Simulation summary

Within HSE, the C-Ti pair (C$_{O}$–Ti$_{Ga}$) in β-Ga$_{2}$O$_{3}$ in C2/m, no. 12 (ground-state structure at each charge state q) (remark: its two charges lie on unlike sites or axes; not checked against measurements) is found to have a (+1/-1) charge transition level above the VBM at -1.5% hydrostatic volume change of 3.269 eV, a (+1/-1) charge transition level above the VBM at +1.5% hydrostatic volume change of 3.202 eV, a defect level E(+1/-1) − E$_{v}$, (001) biaxial strain of -2% of 3.147 eV, a defect level E(+1/-1) − E$_{v}$, (001) biaxial strain of +2% of 3.210 eV, a CTL (+1/-1) referenced to the valence band edge at -1% strain, uniaxial loading along [100] of 3.205 eV and a CTL (+1/-1) referenced to the valence band edge at +1% strain, uniaxial loading along [100] of 3.263 eV.

C on N's site next to interstitial O in β-Si3N4 in P63/m (in its lowest form at each charge) was studied in HSE (remark: the supercell may bias an open shell's anisotropy; not checked against measurements), where its (0/-1) charge transition level above the VBM at -1.5% hydrostatic volume change equals 1.389 eV, its defect level E(0/-1) − E$_{v}$, (001) biaxial strain of -2% equals 1.141 eV, its Fermi level above E$_{V}$ at which the stable charge state changes between 0 and -1, for the lowest-energy defect orientation at -1% strain under uniaxial stress along [100] equals 1.365 eV and its Fermi level above E$_{V}$ at which the stable charge state changes between 0 and -1, for the lowest-energy defect orientation at +1% strain under uniaxial stress along [100] equals 1.458 eV.

Within HSE, F on O's site in HfO2 in Pca21 (in its lowest form at each charge) (remark: not checked against measurements) is found to have a (+1/-1) charge transition level above the VBM at -1.5% hydrostatic volume change of 5.555 eV, a (+1/-1) charge transition level above the VBM at +1.5% hydrostatic volume change of 5.476 eV, a defect level E(+1/-1) − E$_{v}$, (001) biaxial strain of -2% of 5.447 eV, a defect level E(+1/-1) − E$_{v}$, (001) biaxial strain of +2% of 5.517 eV, a CTL (+1/-1) referenced to the valence band edge at -1% strain, uniaxial loading along [100] of 5.491 eV and a CTL (+1/-1) referenced to the valence band edge at +1% strain, uniaxial loading along [100] of 5.533 eV.

Within HSE, B on Al's site next to B on Al's site in wurtzite AlN in P63mc (in its lowest form at each charge) (remark: the pair may not be bound; its two charges lie on unlike sites or axes; not checked against measurements) is found to have a (+1/0) charge transition level above the VBM at -1.5% hydrostatic volume change of 1.157 eV, a (+1/0) charge transition level above the VBM at +1.5% hydrostatic volume change of 1.388 eV, a defect level E(+1/0) − E$_{v}$, (001) biaxial strain of -2% of 1.136 eV, a defect level E(+1/0) − E$_{v}$, (001) biaxial strain of +2% of 1.411 eV, a Fermi level above E$_{V}$ at which the stable charge state changes between +1 and 0, for the lowest-energy defect orientation at -1% strain under uniaxial stress along [100] of 1.317 eV and a Fermi level above E$_{V}$ at which the stable charge state changes between +1 and 0, for the lowest-energy defect orientation at +1% strain under uniaxial stress along [100] of 1.350 eV.

Within HSE, the Ge-H pair (Ge$_{Al}$–H$_{i}$) in sapphire (Al$_{2}$O$_{3}$) (ground-state structure at each charge state q) (remark: the supercell may bias an open shell's anisotropy; not checked against measurements) is found to have a (-1/-2) charge transition level above the VBM at -1.5% hydrostatic volume change of 6.208 eV, a (-1/-2) charge transition level above the VBM at +1.5% hydrostatic volume change of 5.903 eV, a defect level E(-1/-2) − E$_{v}$, (001) biaxial strain of -2% of 6.268 eV, a defect level E(-1/-2) − E$_{v}$, (001) biaxial strain of +2% of 5.600 eV, a CTL (-1/-2) referenced to the valence band edge at -1% strain, uniaxial loading along [100] of 6.090 eV and a CTL (-1/-2) referenced to the valence band edge at +1% strain, uniaxial loading along [100] of 5.973 eV.

Within HSE, the F-H pair (F$_{O}$–H$_{i}$) in bixbyite Y$_{2}$O$_{3}$ (ground-state structure at each charge state q) (remark: the supercell may bias an open shell's anisotropy; not checked against measurements) is found to have a (0/-1) charge transition level above the VBM at -1.5% hydrostatic volume change of 5.406 eV, a (0/-1) charge transition level above the VBM at +1.5% hydrostatic volume change of 5.345 eV, a (0/-1) transition level above the valence band maximum under -2% biaxial (001) in-plane strain, for the lowest-energy orientation of 5.387 eV, a (0/-1) transition level above the valence band maximum under +2% biaxial (001) in-plane strain, for the lowest-energy orientation of 5.273 eV, a Fermi level above E$_{V}$ at which the stable charge state changes between 0 and -1, for the lowest-energy defect orientation at -1% strain under uniaxial stress along [110] of 5.361 eV and a Fermi level above E$_{V}$ at which the stable charge state changes between 0 and -1, for the lowest-energy defect orientation at +1% strain under uniaxial stress along [110] of 5.355 eV.

Se on Si's site in diamond cubic Si in Fd-3m (in its lowest form at each charge) was studied in HSE, where its (+2/+1) charge transition level above the VBM at -1.5% hydrostatic volume change equals 0.514 eV, its (+2/+1) charge transition level above the VBM at +1.5% hydrostatic volume change equals 0.522 eV, its defect level E(+2/+1) − E$_{v}$, (001) biaxial strain of -2% equals 0.398 eV, its defect level E(+2/+1) − E$_{v}$, (001) biaxial strain of +2% equals 0.338 eV, its CTL (+2/+1) referenced to the valence band edge at -1% strain, uniaxial loading along [110] equals 0.439 eV and its CTL (+2/+1) referenced to the valence band edge at +1% strain, uniaxial loading along [110] equals 0.474 eV.

Within HSE, an Ir-for-Si substitution (Ir$_{Si}$) in 4H-SiC in P6$_{3}$mc, no. 186 (ground-state structure at each charge state q) (remark: not checked against measurements) is found to have a (0/-1) charge transition level above the VBM at -1.5% hydrostatic volume change of 2.376 eV, a (0/-1) charge transition level above the VBM at +1.5% hydrostatic volume change of 2.336 eV, a defect level E(0/-1) − E$_{v}$, (001) biaxial strain of -2% of 2.371 eV, a defect level E(0/-1) − E$_{v}$, (001) biaxial strain of +2% of 2.147 eV, a Fermi level above E$_{V}$ at which the stable charge state changes between 0 and -1, for the lowest-energy defect orientation at -1% strain under uniaxial stress along [100] of 2.281 eV and a Fermi level above E$_{V}$ at which the stable charge state changes between 0 and -1, for the lowest-energy defect orientation at +1% strain under uniaxial stress along [100] of 2.261 eV.

Within HSE, the Hf-vacancy pair (Hf$_{In}$–V$_{Ga}$) in InGaZnO$_{4}$ in P2/m, no. 10 (cation-ordered supercell, global-minimum configuration found per charge state) (remark: the supercell may bias an open shell's anisotropy; not checked against measurements) is found to have a (-1/-2) charge transition level above the VBM at -1.5% hydrostatic volume change of 1.422 eV, a (-1/-2) charge transition level above the VBM at +1.5% hydrostatic volume change of 1.450 eV, a defect level E(-1/-2) − E$_{v}$, (001) biaxial strain of -2% of 1.616 eV, a defect level E(-1/-2) − E$_{v}$, (001) biaxial strain of +2% of 1.235 eV, a CTL (-1/-2) referenced to the valence band edge at -1% strain, uniaxial loading along [100] of 1.454 eV and a CTL (-1/-2) referenced to the valence band edge at +1% strain, uniaxial loading along [100] of 1.422 eV.

The B-H pair (B$_{C}$–H$_{i}$) in C in Fd-3m, no. 227 (ground-state structure at each charge state q) was studied in HSE (remark: the pair may not be bound), where its (0/-1) charge transition level above the VBM at -1.5% hydrostatic volume change equals 4.429 eV, its (0/-1) charge transition level above the VBM at +1.5% hydrostatic volume change equals 4.216 eV, its (0/-1) transition level above the valence band maximum under -2% biaxial (001) in-plane strain, for the lowest-energy orientation equals 4.417 eV, its (0/-1) transition level above the valence band maximum under +2% biaxial (001) in-plane strain, for the lowest-energy orientation equals 3.820 eV, its Fermi level above E$_{V}$ at which the stable charge state changes between 0 and -1, for the lowest-energy defect orientation at -1% strain under uniaxial stress along [110] equals 4.243 eV and its Fermi level above E$_{V}$ at which the stable charge state changes between 0 and -1, for the lowest-energy defect orientation at +1% strain under uniaxial stress along [110] equals 4.113 eV.

The Cl-vacancy pair (Cl$_{O}$–V$_{Zr}$) in monoclinic ZrO$_{2}$ (ground-state structure at each charge state q) was studied in HSE (remark: its two charges lie on unlike sites or axes; not checked against measurements), where its (-1/-3) charge transition level above the VBM at -1.5% hydrostatic volume change equals 2.127 eV, its (-1/-3) charge transition level above the VBM at +1.5% hydrostatic volume change equals 2.004 eV, its defect level E(-1/-3) − E$_{v}$, (001) biaxial strain of -2% equals 2.191 eV, its defect level E(-1/-3) − E$_{v}$, (001) biaxial strain of +2% equals 1.953 eV, its CTL (-1/-3) referenced to the valence band edge at -1% strain, uniaxial loading along [100] equals 2.119 eV and its CTL (-1/-3) referenced to the valence band edge at +1% strain, uniaxial loading along [100] equals 2.001 eV.

A Zn-for-Mg substitution (Zn$_{Mg}$) in rock-salt MgO (ground-state structure at each charge state q) was studied in HSE (remark: the supercell may bias an open shell's anisotropy; not checked against measurements), where its (+1/0) charge transition level above the VBM at -1.5% hydrostatic volume change equals 0.076 eV, its (+1/0) charge transition level above the VBM at +1.5% hydrostatic volume change equals 0.082 eV, its (+1/0) transition level above the valence band maximum under -2% biaxial (001) in-plane strain, for the lowest-energy orientation equals 0.090 eV, its (+1/0) transition level above the valence band maximum under +2% biaxial (001) in-plane strain, for the lowest-energy orientation equals 0.087 eV, its Fermi level above E$_{V}$ at which the stable charge state changes between +1 and 0, for the lowest-energy defect orientation at -1% strain under uniaxial stress along [110] equals 0.060 eV and its Fermi level above E$_{V}$ at which the stable charge state changes between +1 and 0, for the lowest-energy defect orientation at +1% strain under uniaxial stress along [110] equals 0.043 eV.

Within HSE, an Au interstitial (Au$_{i}$) in α-GaN (ground-state structure at each charge state q) (remark: not checked against measurements) is found to have a (+2/+1) charge transition level above the VBM at -1.5% hydrostatic volume change of 0.009 eV, a (+2/+1) charge transition level above the VBM at +1.5% hydrostatic volume change of 0.071 eV, a defect level E(+2/+1) − E$_{v}$, (001) biaxial strain of +2% of 0.161 eV and a Fermi level above E$_{V}$ at which the stable charge state changes between +2 and +1, for the lowest-energy defect orientation at +1% strain under uniaxial stress along [100] of 0.042 eV.

A vanadium interstitial in zinc-blende Si$_{0.5}$Ge$_{0.5}$ (ordered alloy, ground-state structure in each charge state) was studied in HSE (remark: the spin is unsure; not checked against measurements), where its (+1/0) charge transition level above the VBM at -1.5% hydrostatic volume change equals 1.002 eV, its (+1/0) charge transition level above the VBM at +1.5% hydrostatic volume change equals 1.101 eV and its Fermi level above E$_{V}$ at which the stable charge state changes between +1 and 0, for the lowest-energy defect orientation at -1% strain under uniaxial stress along [110] equals 0.957 eV.

The W-vacancy pair (W$_{Hf}$–V$_{Hf}$) in ordered Hf$_{0.5}$Zr$_{0.5}$O$_{2}$ in Pc, no. 7 (ordered alloy, ground-state structure in each charge state) was studied in HSE (remark: the supercell may bias an open shell's anisotropy; not checked against measurements), where its (-2/-3) charge transition level above the VBM at -1.5% hydrostatic volume change equals 3.817 eV, its defect level E(-2/-3) − E$_{v}$, (001) biaxial strain of -2% equals 3.807 eV and its CTL (-2/-3) referenced to the valence band edge at -1% strain, uniaxial loading along [100] equals 3.750 eV.

Within HSE, a Co-for-Si substitution (Co$_{Si}$) in sinoite (Si$_{2}$N$_{2}$O) (ground-state structure at each charge state q) (remark: the supercell may bias an open shell's anisotropy; not checked against measurements) is found to have a (-1/-2) charge transition level above the VBM at -1.5% hydrostatic volume change of 3.570 eV, a (-1/-2) charge transition level above the VBM at +1.5% hydrostatic volume change of 3.445 eV, a defect level E(-1/-2) − E$_{v}$, (001) biaxial strain of -2% of 3.670 eV, a defect level E(-1/-2) − E$_{v}$, (001) biaxial strain of +2% of 3.359 eV, a CTL (-1/-2) referenced to the valence band edge at -1% strain, uniaxial loading along [100] of 3.540 eV and a CTL (-1/-2) referenced to the valence band edge at +1% strain, uniaxial loading along [100] of 3.469 eV.

Within HSE, the C-F pair (C$_{Si}$–F$_{O}$) in alpha-quartz SiO$_{2}$ in P3$_{2}$21, no. 154 (ground-state structure at each charge state q) (remark: the supercell may bias an open shell's anisotropy; its two charges lie on unlike sites or axes; not checked against measurements) is found to have a (+1/0) charge transition level above the VBM at -1.5% hydrostatic volume change of 5.048 eV, a (+1/0) charge transition level above the VBM at +1.5% hydrostatic volume change of 4.940 eV, a defect level E(+1/0) − E$_{v}$, (001) biaxial strain of -2% of 5.172 eV, a defect level E(+1/0) − E$_{v}$, (001) biaxial strain of +2% of 4.809 eV, a Fermi level above E$_{V}$ at which the stable charge state changes between +1 and 0, for the lowest-energy defect orientation at -1% strain under uniaxial stress along [100] of 5.060 eV and a Fermi level above E$_{V}$ at which the stable charge state changes between +1 and 0, for the lowest-energy defect orientation at +1% strain under uniaxial stress along [100] of 4.951 eV.

Within HSE, a Mn-for-Ga substitution (Mn$_{Ga}$) in zinc-blende GaAs in F-43m, no. 216 (ground-state structure at each charge state q) is found to have a (0/-1) charge transition level above the VBM at -1.5% hydrostatic volume change of 0.079 eV, a (0/-1) charge transition level above the VBM at +1.5% hydrostatic volume change of 0.068 eV, a (0/-1) transition level above the valence band maximum under -2% biaxial (001) in-plane strain, for the lowest-energy orientation of 0.074 eV, a (0/-1) transition level above the valence band maximum under +2% biaxial (001) in-plane strain, for the lowest-energy orientation of 0.022 eV, a Fermi level above E$_{V}$ at which the stable charge state changes between 0 and -1, for the lowest-energy defect orientation at -1% strain under uniaxial stress along [110] of 0.068 eV and a Fermi level above E$_{V}$ at which the stable charge state changes between 0 and -1, for the lowest-energy defect orientation at +1% strain under uniaxial stress along [110] of 0.060 eV.

P on O's site in wurtzite ZnO in P63mc (in its lowest form at each charge) was studied in HSE (remark: not checked against measurements), where its (0/-1) charge transition level above the VBM at -1.5% hydrostatic volume change equals 1.812 eV, its (0/-1) charge transition level above the VBM at +1.5% hydrostatic volume change equals 1.813 eV, its defect level E(0/-1) − E$_{v}$, (001) biaxial strain of -2% equals 1.859 eV, its defect level E(0/-1) − E$_{v}$, (001) biaxial strain of +2% equals 1.905 eV, its Fermi level above E$_{V}$ at which the stable charge state changes between 0 and -1, for the lowest-energy defect orientation at -1% strain under uniaxial stress along [100] equals 1.832 eV and its Fermi level above E$_{V}$ at which the stable charge state changes between 0 and -1, for the lowest-energy defect orientation at +1% strain under uniaxial stress along [100] equals 1.816 eV.

A Mn-for-Ge substitution (Mn$_{Ge}$) in rutile GeO$_{2}$ in P4$_{2}$/mnm, no. 136 (ground-state structure at each charge state q) was studied in HSE (remark: the supercell may bias an open shell's anisotropy; not checked against measurements), where its (0/-1) charge transition level above the VBM at -1.5% hydrostatic volume change equals 2.643 eV, its (0/-1) charge transition level above the VBM at +1.5% hydrostatic volume change equals 2.359 eV, its defect level E(0/-1) − E$_{v}$, (001) biaxial strain of -2% equals 2.849 eV, its defect level E(0/-1) − E$_{v}$, (001) biaxial strain of +2% equals 2.194 eV, its CTL (0/-1) referenced to the valence band edge at -1% strain, uniaxial loading along [100] equals 2.549 eV and its CTL (0/-1) referenced to the valence band edge at +1% strain, uniaxial loading along [100] equals 2.459 eV.

Within HSE, a substitutional Ru atom (Ru$_{Ge}$) in Ge-I (ground-state structure at each charge state q) is found to have a (0/-1) charge transition level above the VBM at -1.5% hydrostatic volume change of 0.772 eV and a (0/-1) transition level above the valence band maximum under -2% biaxial (001) in-plane strain, for the lowest-energy orientation of 0.593 eV.

A Ti-for-Ga substitution (Ti$_{Ga}$) in 3C-GaP (ground-state structure at each charge state q) was studied in HSE (remark: not checked against measurements), where its (+1/0) charge transition level above the VBM at -1.5% hydrostatic volume change equals 0.573 eV, its (+1/0) charge transition level above the VBM at +1.5% hydrostatic volume change equals 0.561 eV, its (+1/0) transition level above the valence band maximum under -2% biaxial (001) in-plane strain, for the lowest-energy orientation equals 0.453 eV, its (+1/0) transition level above the valence band maximum under +2% biaxial (001) in-plane strain, for the lowest-energy orientation equals 0.394 eV, its Fermi level above E$_{V}$ at which the stable charge state changes between +1 and 0, for the lowest-energy defect orientation at -1% strain under uniaxial stress along [110] equals 0.499 eV and its Fermi level above E$_{V}$ at which the stable charge state changes between +1 and 0, for the lowest-energy defect orientation at +1% strain under uniaxial stress along [110] equals 0.526 eV.

Within HSE, a Re-for-In substitution (Re$_{In}$) in bixbyite In$_{2}$O$_{3}$ in Ia-3, no. 206 (ground-state structure at each charge state q) (remark: the supercell may bias an open shell's anisotropy; not checked against measurements) is found to have a (+3/+2) charge transition level above the VBM at -1.5% hydrostatic volume change of 1.465 eV, a (+3/+2) charge transition level above the VBM at +1.5% hydrostatic volume change of 1.617 eV, a (+3/+2) transition level above the valence band maximum under -2% biaxial (001) in-plane strain, for the lowest-energy orientation of 1.433 eV, a (+3/+2) transition level above the valence band maximum under +2% biaxial (001) in-plane strain, for the lowest-energy orientation of 1.663 eV, a Fermi level above E$_{V}$ at which the stable charge state changes between +3 and +2, for the lowest-energy defect orientation at -1% strain under uniaxial stress along [110] of 1.522 eV and a Fermi level above E$_{V}$ at which the stable charge state changes between +3 and +2, for the lowest-energy defect orientation at +1% strain under uniaxial stress along [110] of 1.564 eV.

The O vacancy (V$_{O}$) in wurtzite BeO in P6$_{3}$mc, no. 186 (ground-state structure at each charge state q) was studied in HSE (remark: not checked against measurements), where its (+2/+1) charge transition level above the VBM at -1.5% hydrostatic volume change equals 3.877 eV, its (+2/+1) charge transition level above the VBM at +1.5% hydrostatic volume change equals 4.042 eV, its defect level E(+2/+1) − E$_{v}$, (001) biaxial strain of -2% equals 3.710 eV, its defect level E(+2/+1) − E$_{v}$, (001) biaxial strain of +2% equals 4.101 eV, its CTL (+2/+1) referenced to the valence band edge at -1% strain, uniaxial loading along [100] equals 3.920 eV and its CTL (+2/+1) referenced to the valence band edge at +1% strain, uniaxial loading along [100] equals 3.986 eV.